First-principles data

SrZnSi2O6 in R-3, on the lattice of SrZnC2O6 by HSE06+BSE → binding energy of the lowest direct exciton 0.662 eV, refractive index at 589 nm with excitons 1.800
tetragonal MgC₂ in P4₂/mnm by HSE06+BSE → binding energy of the lowest direct exciton 0.469 eV, reflectance at 589 nm 12.70 %, refractive index at 589 nm 2.107